Simulation summary

formula  symmetry  case  theory  calculated band gap [eV]
PtPd2MnO6  Cmmm  (001) in-plane biaxial strain of +1.5%  r²SCAN  0.00